First-principles data

- AgO₂Rb₅Te (No. 123): DFT-PBEsol εs 8
- HgGeF6 (R-3): DFT-r2SCAN εs 7
- Cd₂MgSe₄Zn (No. 6): DFT-r2SCAN εs 9
- AgF₆K (No. 166), at 6 GPa: r2SCAN+D4 εs 5
- Cs₂Pd₂PtSe₄ (No. 69), +1.5% biaxial strain in the (010) plane: DFT-r2SCAN εs 10
- CaLi₂Te₄Th (No. 10): DFT-r2SCAN εs 21
- AgAsS₄Zn (No. 82): DFT-r2SCAN εs 9
- Ba₂BiO₆Ta (No. 12): DFT-r2SCAN εs 107